Computed values

[DFT (r2SCAN)] MgBeSi2As4 [I-4]: bulk modulus = 74 GPa